Simulation summary

LAK on r²SCAN geometries gives an O atom (bonded to 2 In and 2 Zn; 3.12 Å from the defect) at interstitial H (charge -1; as a hydroxyl; nearest metals In at 2.5 Å, Zn at 2.6 Å, In at 2.8 Å, Zn at 2.8 Å and Zn at 2.8 Å) in low-density amorphous InGaZnO₄ (4.75 g/cm³) (remark: such values missed their lab check; a learned potential made the glass; metals trap two of the electrons, and in HSE06 such forms are almost never as stable as charge +1; includes a lasting rearrangement of the glass) a C_Q (e²qQ/h) of ¹⁷O of 2.46 MHz. PBEsol + transition-state theory with r²SCAN vibrations predicts that the Ir surface vacancy on MnP-structured IrSi(010) with mixed Ir–Si termination (bulk-truncated surface) (remark: the same calculation in r2SCAN missed its lab check on pure metals' adatoms; the perfect crystal would probably distort at 0 K; a lower path may exist; this ideal face wouldn't be stable in equilibrium; the crystal distorts easily, so it may depend on the cell; may not be converged with the cell's size) has a log10 of the surface-layer thickness–diffusivity product for mass transport (δD, cm^3 s^-1), 100 °C, across [100], at exact stoichiometry of -54.1, a log10 of the surface-layer thickness–diffusivity product for mass transport (δD, cm^3 s^-1), 300 °C, across [100], at exact stoichiometry of -38.6 and a log10 of the surface-layer thickness–diffusivity product for mass transport (δD, cm^3 s^-1), 400 °C, across [100], at exact stoichiometry of -34.3. B2GP-PLYP-D3(BJ)//ωB97X-D3(BJ) gives the gas-phase dissociative ionization e⁻ + SiMe3Cl → SiMe3 + Cl⁺ + 2 e⁻ (remark: not checked against measurements) a thermochemical reaction threshold ΔE(0 K) of 17.88 eV. PBEsol predicts that tetragonal ZrO₂ (P42/nmc) (pinned to the (111) surface mesh of the polar phase at 0% biaxial strain, own lowest-energy film orientation) (remark: the same calculation in r2SCAN+rVV10 missed its lab check) has a total energy difference with respect to the Pca2_1 ferroelectric film of 27.1 meV per formula unit. HSE06 on r²SCAN geometries gives an interstitial Mo atom in organosilicate glass (SiCOH) with 25% CH₂ bridges (averaged over cells with only the lowest-energy site of each counted) (remark: not checked against measurements; the glass is a bond-switching model; inside a band) a (3+/2+) CTL above the VBM of -0.31 eV. ωB97M-V/C-PCM//B3LYP-D4 predicts that the aqueous cleavage of the Si-O bond of Si(OH)2-O in the ring Si(OH)2O(Si(OH)2O)3 (a cluster model of SiO2) by H3PO4 (3 extra explicit H2O, [etchant] = 1 M, associative pathway) (remark: this method missed its lab check) has a largest free energy barrier at 25 °C measured from the reactants or any preceding minimum of 64.3 kJ mol⁻¹ and a per-bond log10 TST rate (rate in s⁻¹) for 1 M etchant at T = 25 °C of 1.5. r2SCAN gives a regular Al-O bond near the interface of amorphous Al2O3 on amorphous InGaZn4O7 (2.9 Å into the amorphous Al2O3 from interface 1, total charge 0, reaction: Al-O + H2O → Al-OH + H-O) (remark: one path at one site in one model; the bonds that change differ from those named; not checked against measurements) a reaction energy of 0.43 eV. r2SCAN gives an O atom (bonded to 3 Ga; 3.11 Å from the defect) at an O vacancy (charge +2; the missing O was bonded to 1 Ga and 2 Zn; nearest metals Zn at 1.9 Å, Ga at 2.4 Å, Zn at 2.5 Å, Ga at 2.8 Å and Zn at 3.6 Å) in amorphous In-Ga-Zn-O (In:Ga:Zn = 1:3:6) (remark: not checked against measurements; a learned potential made the glass; without the cell's charged background, about 0.2 eV higher per unit of positive charge; with the core hole its sign may differ) an O 1s BE shift (initial state only) vs. mean O BE of the defect-free film of 0.52 eV and a change in the atom's initial-state O 1s binding energy on introducing the defect of -0.08 eV.